Relaxed structures from a DFT study of Ga on In's site at the In core of the 30° Shockley partial in InP (F-43m)

They can include metastable forms and reference structures, such as a clean host or a free molecule. Learned potentials proposed many of the starting structures, and made any amorphous part.

The defect in the dipole's cell (GaIn287P288, charge +1, net moment 1 μB), relaxed in r2SCAN:
576
Lattice="22.3452 -20.4671 0.9988 21.172 20.4671 -0.9253 0 0 16.707" pbc="T T T"
P 13.007 9.79 -0.404
P 27.516 9.777 -0.254
In 15.434 10.635 -0.278
In 29.917 10.625 -0.329
P 15.464 13.201 -0.254
P 17.897 6.389 -0.226
P 25.146 6.374 -0.191
In 20.316 7.228 -0.19
In 27.548 7.224 -0.249
P 20.286 9.783 -0.207
In 22.7 10.629 -0.202
P 22.7 13.185 -0.164
In 17.891 14.045 -0.177
In 25.107 14.035 -0.198
P 22.827 2.969 -0.1
In 25.234 3.82 -0.117
P 17.96 16.605 -0.086
P 25.131 16.59 -0.116
In 20.386 17.471 -0.062
In 15.863 0.442 0.037
In 22.946 0.416 0.032
P 13.525 -0.48 0.141
In 27.991 -2.985 0.244
In 13.551 -3.036 0.295
P 30.528 -7.231 0.396
P 32.972 -3.746 0.381
In 11.179 -6.57 0.486
In 32.947 -6.331 0.489
P 11.229 -4.054 0.496
P 8.743 -7.298 0.625
In 6.349 -3.01 0.738
In 35.407 -2.916 0.846
P 6.394 -0.446 0.872
In 4.06 0.468 0.992
P 42.94 -0.436 1.089
In 40.544 0.429 1.151
P 4.407 3.002 1.244
P 35.592 -0.372 1.258
In 6.86 3.832 1.305
P 6.922 6.389 1.421
In 35.883 3.9 1.544
P 9.977 -0.64 1.632
P 35.967 6.444 1.558
In 9.36 7.204 1.618
P 11.895 2.921 1.718
In 31.159 7.25 1.728
P 31.141 9.8 1.743
In 11.795 10.671 1.666
P 33.452 3.191 1.822
In 14.305 3.826 1.845
P 14.246 6.384 1.764
P 28.764 6.389 1.831
P 16.654 9.79 1.821
In 26.312 10.627 1.842
In 28.861 3.836 1.916
P 21.528 6.377 1.906
In 16.67 7.231 1.851
In 23.938 7.224 1.897
P 23.905 9.78 1.884
In 19.075 10.635 1.878
P 19.091 13.194 1.915
P 26.307 13.182 1.875
In 21.507 14.046 1.932
P 31.268 -0.448 1.995
P 19.191 2.977 1.957
P 26.461 2.974 1.975
In 21.604 3.822 1.974
P 21.564 16.605 2.023
In 23.977 17.469 1.997
P 24.186 -0.439 2.118
In 12.246 0.41 2.143
In 19.354 0.427 2.139
In 26.583 0.42 2.089
In 21.932 -16.617 2.244
P 16.952 -0.427 2.187
P 19.521 -17.481 2.29
P 22.004 -14.06 2.333
In 24.421 -13.21 2.34
In 21.997 -6.39 2.341
P 21.933 -3.835 2.266
In 17.105 -2.98 2.301
In 24.345 -2.99 2.276
In 33.496 0.69 2.333
In 17.2 -13.188 2.397
P 24.445 -10.651 2.372
P 17.2 -10.636 2.426
In 19.61 -9.791 2.376
In 26.866 -9.808 2.418
P 19.585 -7.236 2.359
P 26.857 -7.247 2.388
In 14.753 -6.406 2.449
P 14.711 -3.849 2.409
P 29.233 -3.838 2.362
In 31.648 -2.951 2.403
In 29.277 -6.398 2.464
In 9.964 -3.105 2.478
P 31.728 -10.686 2.563
In 12.376 -9.824 2.569
P 12.359 -7.275 2.61
P 34.163 -7.218 2.604
In 7.537 -6.442 2.718
In 36.595 -6.392 2.823
P 7.562 -3.89 2.776
In 7.825 0.428 2.802
P 36.652 -3.828 2.912
In 39.103 -3.006 3.01
P 2.966 -0.437 3.096
P 39.356 -0.455 3.227
In 0.576 0.437 3.151
In 36.971 0.386 3.329
P 8.136 2.928 3.377
P 37.097 2.965 3.564
In 10.594 3.724 3.745
P 10.585 6.309 3.728
In 34.747 7.234 3.664
Ga 32.375 3.989 3.817
P 32.344 6.357 3.797
In 13.002 7.213 3.834
P 13.007 9.788 3.773
In 29.931 10.647 3.833
In 27.558 7.238 3.922
P 27.527 9.792 3.92
In 15.431 10.639 3.899
P 15.455 13.205 3.921
P 15.53 2.971 3.971
P 30.176 3.032 3.962
In 17.957 3.819 4.028
In 25.23 3.823 4.046
P 17.889 6.377 3.951
P 25.156 6.379 3.982
In 20.309 7.224 3.987
P 20.287 9.783 3.968
In 22.701 10.635 3.974
P 22.715 13.195 4.01
In 17.881 14.043 4.005
In 25.125 14.052 3.977
In 30.157 0.437 4.126
P 22.828 2.971 4.069
P 17.942 16.602 4.104
P 25.19 16.614 4.057
In 20.365 17.465 4.12
P 20.593 -0.436 4.213
P 27.769 -0.424 4.21
In 15.664 0.426 4.237
In 22.988 0.42 4.2
P 23.125 -17.473 4.331
In 25.548 -16.613 4.338
In 20.722 -2.989 4.349
In 18.317 -16.62 4.388
P 25.628 -14.056 4.432
In 20.799 -13.203 4.427
P 23.214 -7.237 4.437
In 18.375 -6.398 4.45
P 18.32 -3.843 4.381
P 25.577 -3.834 4.382
In 27.995 -2.976 4.424
P 13.224 -0.436 4.369
P 18.39 -14.06 4.47
In 28.053 -13.211 4.501
P 20.815 -10.644 4.461
P 28.091 -10.647 4.518
In 15.99 -9.813 4.525
In 23.23 -9.795 4.457
P 15.972 -7.259 4.519
In 25.633 -6.394 4.464
P 32.987 -3.727 4.546
In 13.478 -2.987 4.476
P 13.589 -10.685 4.621
In 30.519 -9.799 4.631
P 30.533 -7.223 4.57
In 11.116 -6.362 4.671
In 32.951 -6.315 4.661
P 11.06 -3.77 4.688
P 8.737 -7.266 4.796
In 6.435 -3.002 4.905
In 35.449 -2.96 5.012
P 6.734 -0.441 4.995
In 4.289 0.427 5.132
In 33.586 0.683 5.132
P 42.877 -0.442 5.285
In 40.491 0.433 5.357
P 4.443 2.982 5.409
P 35.824 -0.452 5.467
In 6.883 3.815 5.462
In 35.924 3.91 5.647
P 6.933 6.378 5.584
P 33.502 3.172 5.739
P 35.981 6.452 5.738
In 9.364 7.204 5.786
In 11.795 10.672 5.84
P 11.843 2.887 5.925
P 14.231 6.36 5.945
In 31.157 7.256 5.882
P 31.139 9.805 5.902
In 14.276 3.795 6.033
In 28.859 3.838 6.015
P 28.763 6.392 6.004
In 16.658 7.218 6.025
P 16.649 9.78 5.994
In 26.31 10.622 6.015
P 19.196 2.977 6.128
P 26.459 2.975 6.129
In 21.608 3.823 6.146
P 21.529 6.378 6.079
In 23.939 7.223 6.067
P 23.903 9.778 6.058
In 19.072 10.627 6.053
P 19.095 13.187 6.087
P 26.3 13.176 6.056
In 21.51 14.045 6.104
P 31.489 -0.369 6.21
P 21.573 16.604 6.188
In 23.984 17.478 6.155
P 16.973 -0.436 6.282
P 24.175 -0.439 6.313
In 19.367 0.427 6.271
In 26.567 0.423 6.288
In 21.92 -16.612 6.425
P 19.507 -17.477 6.467
P 22 -14.055 6.51
In 24.416 -13.198 6.518
P 24.447 -10.64 6.547
P 19.585 -7.232 6.543
In 21.997 -6.389 6.522
P 14.712 -3.858 6.534
P 21.933 -3.834 6.451
P 29.264 -3.812 6.534
In 17.104 -2.988 6.455
In 24.345 -2.99 6.456
In 17.211 -13.181 6.569
P 17.204 -10.63 6.61
In 19.614 -9.787 6.555
In 26.87 -9.796 6.597
P 26.869 -7.234 6.563
In 14.759 -6.413 6.604
In 29.292 -6.378 6.637
In 31.681 -2.903 6.57
In 12.105 0.402 6.564
P 31.729 -10.687 6.736
In 12.376 -9.828 6.698
P 12.361 -7.281 6.696
P 34.161 -7.217 6.777
In 7.53 -6.456 6.904
In 9.928 -3.103 6.916
In 36.596 -6.403 7.01
P 7.53 -3.908 6.996
P 36.648 -3.84 7.112
In 39.089 -2.993 7.199
P 3.001 -0.427 7.187
In 7.681 0.445 7.229
In 0.606 0.438 7.272
P 39.312 -0.439 7.453
In 36.932 0.469 7.569
P 8.09 2.964 7.579
P 9.933 -0.63 7.741
P 37.073 3.019 7.735
In 34.767 7.293 7.834
In 10.562 3.743 7.942
In 32.371 3.908 7.909
P 10.576 6.322 7.907
P 13.007 9.789 7.947
P 32.364 6.456 7.968
In 12.998 7.215 8.011
In 29.917 10.625 8.001
P 15.559 2.976 8.143
P 30.014 3.006 8.14
P 17.896 6.39 8.126
In 27.549 7.223 8.097
P 20.285 9.784 8.145
P 27.517 9.776 8.095
In 15.435 10.63 8.076
P 15.467 13.194 8.098
In 30.206 0.465 8.246
P 22.826 2.971 8.243
In 17.972 3.838 8.198
In 25.233 3.822 8.21
P 25.146 6.375 8.158
In 20.315 7.229 8.162
In 22.699 10.629 8.15
P 22.7 13.186 8.188
In 17.892 14.041 8.178
In 25.106 14.036 8.154
P 25.13 16.591 8.237
P 17.965 16.601 8.27
In 20.39 17.47 8.294
P 20.544 -0.429 8.395
P 27.817 -0.433 8.37
In 15.861 0.443 8.388
In 22.948 0.418 8.38
P 23.134 -17.474 8.497
In 25.56 -16.614 8.497
In 20.707 -2.981 8.525
P 13.524 -0.481 8.493
In 18.317 -16.611 8.566
P 18.392 -14.054 8.648
P 25.631 -14.057 8.598
In 20.802 -13.202 8.606
P 20.82 -10.644 8.638
In 23.234 -9.796 8.635
P 23.219 -7.238 8.613
In 18.367 -6.385 8.628
In 25.637 -6.394 8.639
P 18.3 -3.829 8.56
P 25.583 -3.836 8.557
In 13.55 -3.036 8.646
In 28.002 -2.984 8.593
In 28.061 -13.223 8.667
P 28.092 -10.657 8.691
In 15.989 -9.788 8.703
P 15.959 -7.233 8.7
P 30.529 -7.229 8.746
P 32.971 -3.743 8.726
P 13.578 -10.622 8.799
In 30.517 -9.806 8.805
In 11.179 -6.57 8.836
In 32.948 -6.331 8.839
P 11.229 -4.054 8.847
P 8.743 -7.298 8.968
In 6.348 -3.009 9.091
In 35.414 -2.963 9.192
P 6.393 -0.445 9.226
In 4.059 0.468 9.345
P 42.959 -0.438 9.451
In 40.569 0.43 9.513
P 35.656 -0.416 9.617
P 4.404 3.003 9.598
In 6.858 3.831 9.658
P 6.921 6.388 9.774
In 35.953 3.915 9.861
P 35.975 6.455 9.908
P 9.977 -0.639 9.984
P 33.537 3.156 10.046
In 9.36 7.202 9.971
In 11.795 10.665 10.018
P 11.895 2.921 10.071
P 14.246 6.383 10.117
In 31.146 7.291 10.056
P 31.135 9.833 10.084
In 14.306 3.826 10.198
In 28.816 3.841 10.236
P 28.763 6.395 10.183
In 16.671 7.23 10.205
In 23.937 7.224 10.246
P 16.654 9.789 10.176
P 23.906 9.78 10.235
In 19.076 10.632 10.233
In 26.314 10.628 10.191
P 26.308 13.182 10.227
P 19.191 2.978 10.307
P 26.428 2.971 10.313
In 21.604 3.824 10.32
P 21.527 6.378 10.257
P 19.093 13.192 10.27
In 21.509 14.044 10.287
P 31.309 -0.45 10.409
In 26.575 0.419 10.433
P 21.566 16.603 10.379
In 23.979 17.469 10.352
P 16.951 -0.424 10.538
P 24.181 -0.441 10.468
In 12.246 0.41 10.496
In 19.351 0.429 10.488
In 33.547 0.68 10.504
P 19.518 -17.477 10.638
In 21.931 -16.616 10.596
P 21.933 -3.835 10.618
In 24.345 -2.992 10.627
P 22.005 -14.059 10.686
In 17.21 -13.181 10.747
In 24.422 -13.209 10.693
P 24.446 -10.65 10.725
In 19.615 -9.788 10.728
P 19.587 -7.233 10.711
P 26.859 -7.246 10.741
In 21.998 -6.39 10.693
P 29.24 -3.835 10.717
In 17.105 -2.978 10.653
P 17.206 -10.63 10.778
In 26.867 -9.807 10.771
In 14.755 -6.401 10.8
In 29.281 -6.399 10.816
P 14.711 -3.845 10.762
In 9.965 -3.105 10.83
In 31.665 -2.979 10.768
P 31.727 -10.688 10.916
In 12.377 -9.814 10.918
P 12.359 -7.266 10.962
P 34.164 -7.224 10.954
In 7.538 -6.443 11.065
P 7.562 -3.891 11.127
In 36.6 -6.411 11.177
In 7.825 0.427 11.156
P 36.659 -3.846 11.265
In 39.108 -3.013 11.364
P 2.971 -0.438 11.453
In 0.584 0.438 11.512
P 39.365 -0.46 11.584
In 36.999 0.413 11.677
P 8.136 2.928 11.73
P 37.104 2.981 11.919
In 34.778 7.279 12.015
In 10.594 3.723 12.099
P 10.585 6.308 12.082
P 32.349 6.518 12.149
P 13.006 9.786 12.127
In 32.347 3.998 12.162
In 13.002 7.211 12.188
In 29.927 10.659 12.185
P 15.532 2.972 12.324
P 30.017 2.984 12.323
P 17.89 6.376 12.305
P 25.152 6.381 12.334
In 20.31 7.223 12.341
In 27.552 7.243 12.273
P 20.289 9.781 12.322
P 27.526 9.796 12.272
In 15.431 10.636 12.256
In 22.704 10.633 12.328
P 15.455 13.202 12.281
In 25.128 14.051 12.33
P 22.818 2.971 12.42
In 17.961 3.819 12.382
In 25.216 3.827 12.395
P 22.718 13.193 12.364
In 17.883 14.04 12.36
P 25.192 16.612 12.412
In 22.977 0.421 12.546
In 30.096 0.421 12.49
P 17.943 16.6 12.461
In 20.366 17.464 12.476
P 27.73 -0.456 12.56
P 20.585 -0.436 12.563
In 15.665 0.427 12.591
P 23.12 -17.472 12.686
In 18.334 -16.615 12.745
In 25.546 -16.613 12.693
P 18.321 -3.838 12.734
P 25.567 -3.846 12.735
In 20.722 -2.987 12.701
P 13.225 -0.434 12.722
P 18.391 -14.056 12.824
P 25.626 -14.056 12.787
In 20.802 -13.202 12.781
P 20.815 -10.644 12.815
In 23.23 -9.799 12.81
P 23.21 -7.241 12.79
In 18.381 -6.391 12.803
In 25.629 -6.403 12.818
In 13.478 -2.985 12.829
In 27.985 -3.001 12.78
In 28.052 -13.213 12.854
P 28.089 -10.65 12.871
In 16.005 -9.793 12.878
P 15.977 -7.244 12.872
P 30.529 -7.23 12.925
P 32.985 -3.753 12.911
P 13.604 -10.649 12.974
In 30.517 -9.805 12.985
In 11.117 -6.357 13.024
In 32.951 -6.341 13.018
P 11.06 -3.767 13.042
P 8.736 -7.257 13.149
In 6.438 -3.005 13.259
P 6.738 -0.444 13.35
In 35.443 -2.997 13.357
In 4.293 0.426 13.488
P 42.875 -0.442 13.641
In 40.49 0.435 13.717
In 33.548 0.677 13.671
P 35.786 -0.462 13.766
P 4.443 2.981 13.762
In 6.883 3.815 13.815
P 6.933 6.377 13.937
In 35.961 3.911 14.027
P 35.976 6.453 14.092
In 9.364 7.203 14.14
P 33.554 3.137 14.232
In 11.796 10.667 14.196
P 11.844 2.887 14.279
P 14.232 6.36 14.299
In 31.138 7.301 14.258
P 31.131 9.84 14.266
In 14.277 3.795 14.387
In 28.801 3.847 14.399
P 21.53 6.376 14.434
P 28.756 6.4 14.357
In 16.659 7.217 14.381
In 23.94 7.221 14.424
P 16.65 9.78 14.35
P 23.905 9.777 14.413
In 19.073 10.626 14.408
In 26.312 10.622 14.371
P 19.096 13.186 14.442
P 26.301 13.175 14.412
P 19.199 2.977 14.484
P 26.416 2.971 14.49
In 21.611 3.822 14.505
In 21.511 14.043 14.457
P 21.574 16.603 14.543
In 23.985 17.477 14.509
P 16.973 -0.434 14.637
P 31.428 -0.407 14.551
In 19.367 0.427 14.626
In 26.534 0.418 14.636
P 24.149 -0.446 14.66
P 19.501 -17.476 14.833
In 21.918 -16.613 14.783
P 21.927 -3.838 14.804
In 17.105 -2.986 14.81
In 24.338 -2.996 14.81
P 21.998 -14.056 14.865
In 17.211 -13.182 14.926
In 24.414 -13.2 14.872
P 24.445 -10.642 14.902
In 19.614 -9.789 14.91
P 19.583 -7.234 14.896
P 26.864 -7.239 14.918
In 21.995 -6.393 14.876
P 14.713 -3.855 14.888
P 29.254 -3.822 14.892
In 31.678 -2.945 14.94
In 12.106 0.402 14.918
P 17.204 -10.631 14.964
In 26.868 -9.801 14.952
In 14.761 -6.409 14.959
In 29.288 -6.389 14.995
P 31.729 -10.688 15.091
In 12.377 -9.82 15.056
P 12.362 -7.274 15.052
P 34.162 -7.223 15.136
In 7.532 -6.459 15.263
In 9.929 -3.104 15.272
In 36.593 -6.397 15.366
P 7.531 -3.911 15.352
P 36.637 -3.83 15.473
P 3.001 -0.428 15.541
In 39.082 -2.993 15.551
In 0.606 0.437 15.627
In 7.683 0.444 15.583
P 39.271 -0.434 15.79
In 36.884 0.473 15.929
P 8.091 2.964 15.932
P 9.934 -0.63 16.096
P 37.063 3.02 16.128
In 34.763 7.29 16.196
In 10.562 3.744 16.295
P 10.576 6.323 16.261
P 32.356 6.46 16.315
In 32.35 3.914 16.372
In 12.998 7.216 16.365
P 15.56 2.976 16.498
P 29.993 3.002 16.488
In 30.157 0.461 16.601
In 17.973 3.837 16.554
P 27.776 -0.44 16.706
P 20.542 -0.43 16.751
P 23.136 -17.475 16.852
In 18.309 -16.613 16.938
In 25.561 -16.615 16.851
P 18.298 -3.83 16.914
P 25.575 -3.841 16.91
In 20.705 -2.983 16.88
P 18.388 -14.056 17.005
P 25.631 -14.058 16.952
In 20.799 -13.204 16.962
In 28.061 -13.224 17.021
P 28.091 -10.658 17.046
P 20.817 -10.646 16.994
In 23.231 -9.798 16.99
P 23.214 -7.241 16.967
In 18.366 -6.387 16.982
In 25.632 -6.398 16.994
In 15.987 -9.79 17.057
P 15.957 -7.235 17.053
P 13.576 -10.625 17.152
In 30.517 -9.807 17.16
